First-principles data

| Compound | Symmetry | Case | Functional | Remark | Result |
|---|---|---|---|---|---|
| Sr2SnO4 | P42/ncm | holes | r2SCAN+SOC | The holes are so heavy that they may hop rather than move in bands, which the calculation assumes | thermopower at 600 K for a doping level of 1e+18 cm⁻³ 818 μV/K; thermopower at 600 K for a doping level of 1e+19 cm⁻³ 620 μV/K; thermopower at 600 K for a doping level of 1e+20 cm⁻³ 422 μV/K; thermopower at 600 K for a doping level of 1e+21 cm⁻³ 227 μV/K |
| geikielite (MgTiO3) | R-3 | holes | r2SCAN+SOC | - | thermopower at 600 K for a doping level of 1e+18 cm⁻³ 877 μV/K; thermopower at 600 K for a doping level of 1e+19 cm⁻³ 679 μV/K; thermopower at 600 K for a doping level of 1e+20 cm⁻³ 481 μV/K; thermopower at 600 K for a doping level of 1e+21 cm⁻³ 282 μV/K |
| CeHf3O8 | P-1 | free holes | HSE06+SOC | - | thermopower at 600 K for a doping level of 1e+18 cm⁻³ 775 μV/K; thermopower at 600 K for a doping level of 1e+19 cm⁻³ 577 μV/K; thermopower at 600 K for a doping level of 1e+20 cm⁻³ 379 μV/K; thermopower at 600 K for a doping level of 1e+21 cm⁻³ 186 μV/K |
| Ag2BeGeSe4 | I-4 | electrons | HSE06+SOC | - | thermopower at 600 K for a doping level of 1e+18 cm⁻³ -361 μV/K; thermopower at 600 K for a doping level of 1e+19 cm⁻³ -183 μV/K; thermopower at 600 K for a doping level of 1e+20 cm⁻³ -105 μV/K |
| Lu2O2(O2) | C2/m | holes | r2SCAN+SOC | - | thermopower at 600 K for a doping level of 1e+18 cm⁻³ 762 μV/K; thermopower at 600 K for a doping level of 1e+19 cm⁻³ 564 μV/K; thermopower at 600 K for a doping level of 1e+20 cm⁻³ 367 μV/K; thermopower at 600 K for a doping level of 1e+21 cm⁻³ 190 μV/K |
| ZnGa2Te2S2 | P1 | electron carriers | r2SCAN+SOC | - | thermopower at 600 K for a doping level of 1e+18 cm⁻³ -536 μV/K; thermopower at 600 K for a doping level of 1e+19 cm⁻³ -343 μV/K; thermopower at 600 K for a doping level of 1e+20 cm⁻³ -182 μV/K; thermopower at 600 K for a doping level of 1e+21 cm⁻³ -77 μV/K |
| BaSe3 | P-421m | electron carriers | HSE06+SOC | - | thermopower at 600 K for a doping level of 1e+18 cm⁻³ -576 μV/K; thermopower at 600 K for a doping level of 1e+19 cm⁻³ -380 μV/K; thermopower at 600 K for a doping level of 1e+20 cm⁻³ -203 μV/K; thermopower at 600 K for a doping level of 1e+21 cm⁻³ -98 μV/K |
| open-framework Si (Si24) | Cmcm | electron carriers | r2SCAN+SOC | The undoped crystal's own electrons and holes change the coefficient by 10 μV/K or more up to 10¹⁹ per cm³ at 900 K, and the second set's often at heavier doping and lower temperature too. Those values hang on the gap, and on giving electrons and holes the same relaxation time. r2SCAN usually makes a gap too narrow. HSE06 gives these bands a gap of 1.03 eV | thermopower at 600 K for a doping level of 1e+18 cm⁻³ -593 μV/K; thermopower at 600 K for a doping level of 1e+19 cm⁻³ -401 μV/K; thermopower at 600 K for a doping level of 1e+20 cm⁻³ -208 μV/K; thermopower at 600 K for a doping level of 1e+21 cm⁻³ -65 μV/K |